{"compound": "SiH3N(CH3)2* on Si-terminated C54-TiSi2(111) precovered by Cl* at 10.3 nm⁻²", "system": "lateral cell area: 1.36 nm²", "method": "rev-vdW-DF2", "remark": "the surface itself rearranges; the layer rearranges into a lower form than its reference; it may split as it lands; the layer has a lower arrangement that the search missed; may include a further rebuilding of the surface", "intramolecular C–N bond length of the adsorbed species [Å]": 1.46, "intramolecular N–Si bond length of the adsorbed species [Å]": 1.71, "maximum Si–H bond distance in the adsorbate [Å]": 1.58}
{"compound": "HCOOH* → COOH* + H* on Cp-precovered Rh(211) (1.7 Cp/nm²)", "system": "lateral cell area: 1.78 nm²", "method": "r2SCAN+rVV10//rev-vdW-DF2", "remark": "the same calculation in rev-vdW-DF2 missed its lab check on clean surfaces' barriers; the barrier may be too high, as the path starts above the reactants' lowest state; the layer rearranges into a higher form than its reference, and a lower one may exist; the search may have missed a lower arrangement of the layer; any barrier to entering the layer is left out; the saddle is mainly another motion than the bond's breaking; the slab's lower magnetic state isn't used", "apparent activation energy relative to the gas-phase reactant [eV]": -0.84}
{"compound": "amorphous SiBCN with 8 at.% H (Si28B24N54C8H10 model)", "system": "reaction B-N + CH3OH → B-OCH3 + H-N of one molecule with one B-N bond, representative site, bond length 1.43 Å, first shell of attacked B: 2 N + 1 C, first shell of leaving N: 2 B + 1 Si at 107° and 120° to the bond", "method": "r2SCAN+rVV10", "remark": "the glass is a bond-switching model; other bonds change too; this glass's gap and easiest reactions may be those of defects; the highest of 2 saddles; the H passes by way of another atom; the attacked bond doesn't fully break", "ZPE of the transition state minus that of the free gas and the empty glass [eV]": -0.01}
{"compound": "gas-phase ion-pair formation e⁻ + MgCp(CF3) → MgCp⁺ + CF3⁻ + e⁻", "method": "r2SCAN-D4//ωB97X-D3(BJ)", "remark": "not checked against measurements", "reaction threshold energy from thermochemistry at 0 K [eV]": 7.81}
{"compound": "diffusion of the pair of substitutional B and a vacancy on Si sites along the coincidence interface of C54 TiSi2(001) with Si-terminated 3C-SiC(111)", "system": "10.7° twist, 3:7 matching of 2D unit cells, 1.6% and 1% strain on the SiC side, axes a, b, c in order of increasing length", "method": "RPBE", "remark": "the same calculation in r2SCAN missed its lab check; an idealized interface", "defect formation energy at the boundary minus that of the same defect in bulk TiSi2 [eV]": -2.66}
{"compound": "clean α-Al2O3(0001)", "system": "surface O atom (bonded to 3 Al, and to Co of the adsorbate; 0.1 Å below the adsorbate-free surface's top heavy atom) beside the adsorbed product of the step CCTBA → CO* + C11H10Co2O5* (CCTBA dissociates at its Co-C bond), adsorption density 0.73 nm⁻²", "method": "r2SCAN on r2SCAN+rVV10 geometries", "remark": "the product may have lower forms", "ground-state Bader charge of O [e]": -1.58, "final-state Bader charge of O, including the core-hole charge [e]": -0.93}
{"compound": "hydroxylated MgO(111) with 6.6 of its 13.1 bridging OH groups per nm² replaced by F", "system": "A = 0.92 nm² per surface cell", "method": "r2SCAN+rVV10", "mean Bader charge before modification of surface Mg bonded to 1 F of the added atoms [e]": 1.75, "mean net atomic charge (Bader) after modification, surface Mg with 1 added F neighbours [e]": 1.75, "dbb(Mg–O), mean over intact back bonds, before modification, surface Mg bonded to 1 added F [Å]": 2.067, "final mean length of surviving Mg–O back bonds at surface Mg coordinated by 1 added F [Å]": 2.069}
{"compound": "baddeleyite (zirconia)", "system": "complex formed by a calcium-for-zirconium substitution and a germanium-for-zirconium substitution, most stable geometry for each charge state", "method": "DD-r2SCAN", "remark": "not checked against measurements", "minimum eigenvalue of the elastic dipole tensor P(q = -2), electron chemical potential at the VBM (positive for a defect that expands the host) [eV]": -6.4, "elastic dipole tensor, middle principal component, q = -2, EF at VBM, positive if the defect expands the lattice [eV]": 5.0, "largest eigenvalue of the defect force-dipole tensor at charge -2, with the Fermi level at the valence band edge (positive when the defect expands the lattice) [eV]": 15.1}
{"compound": "diamond cubic silicon", "space_group": "Fd-3m, #227", "system": "complex formed by substitutional bismuth and a nitrogen interstitial defect, charge +1, spin 1/2, about Cs symmetry, nucleus: Si with 1 N at 1.73 Å and 3 Si at 2.30 to 2.56 Å, with the most spin", "method": "PBEsol on HSE06 geometries", "remark": "sensitive to the k-mesh; the isotropic part lacks core polarization", "isotropic ²⁹Si hyperfine parameter A_iso [MHz]": -58.9, "²⁹Si dipolar hyperfine coupling T (A∥ = a_iso + 2T) [MHz]": -24.7}
{"compound": "HfZrO4 (HZO)", "space_group": "Pc, #7", "system": "antimony-for-hafnium substitution, total spin moment of 0 μB in the +1 charge state and 1 μB in the 0 charge state", "method": "DD-r2SCAN", "remark": "one charge is never the lowest (negative U); such values missed their lab check", "vertical emission energy for radiative capture of an electron by the defect in charge state +1 [eV]": 0.64, "vertical optical transition energy for electron ionization at q = 0 [eV]": 3.89}
{"compound": "Ti2CN", "space_group": "I41/amd", "system": "Pd migration by the vacancy mechanism, an ordered alloy, on Ti's site, paired with a vacancy of Ti", "method": "optB86b-vdW on r2SCAN geometries", "remark": "the same calculation in r2SCAN missed its lab check", "Q at fixed vacancy concentration [eV]": 3.50}
{"compound": "the aqueous conversion of [CuI2(H2O)2]⁻ (tetrahedral, singlet) to [CuI2]⁻ (linear, singlet)", "system": "balanced by liquid water", "method": "ωB97M-V/SMD//B3LYP-D4 with 12 explicit outer waters and a learned potential's vibrations", "remark": "not checked against measurements; unsure by about 10 kJ/mol", "ΔG° at 25 °C [kJ/mol]": 8.0}
{"compound": "SiMe2(NMe2)2 adsorbed on hydroxylated bixbyite In2O3(111), with 3.4 bridging OH per nm²", "system": "0.56 intact molecules per nm²", "method": "ωB97M-V//r2SCAN+rVV10", "remark": "not checked against measurements", "adsorption energy E_ads (negative = exothermic) [eV]": -1.09}
{"compound": "wet-etch step in which H3PO4 in water breaks the Si-N bond of the SiCN cluster model SiF3-N(CH3)SiH3", "system": "microsolvated by 3 extra waters, 1 mol/L etchant, associative route", "method": "LC-ωPBE-D3(BJ)/SMD//B3LYP-D4", "remark": "this method missed its lab check; rough, as its top isn't a saddle; ωB97M-V's Si-N barriers are far below those from measured etch rates", "activation free energy at 25 °C (largest rise from the reactants or any earlier minimum) [kJ/mol]": 49.7, "decadic logarithm of the Eyring–Polanyi rate per bond in s⁻¹ at 25 °C with etchant at 1 mol dm⁻³": 4.1}
{"compound": "amorphous SiO2 with 4.1 OH per nm²", "system": "band of the antisymmetric Si-C stretch of CH3 bonded to Si (mixed with the rock of CH3 bonded to Si; motion of the slab's own bonds; 2 modes per cell) at the reacting site after the step O-H* + SiMe3Cl → O-SiMe3* + HCl, 1.5 nm² cell", "method": "rev-vdW-DF2", "remark": "one small patch, and a learned potential made the glass; the product may have lower forms", "average length of the bonds undergoing the stretching vibration [Å]": 1.874}
{"compound": "intermediate IM1 of aqueous-phase Si–N cleavage by NH3 in the Si3N4 model cluster Si(NHSiH3)3-NH2", "system": "3 further explicit waters, etchant at 1 mol/L, associative path; at this point: adduct", "method": "ωB97M-V/SMD//B3LYP-D4", "Si-N WBO (bond to leaving group)": 0.69, "IAO atomic charge at the Si centre [e]": 1.68, "IAO atomic charge on the departing N atom [e]": -0.99, "bond order (Wiberg) of the new Si–O linkage": 0.45}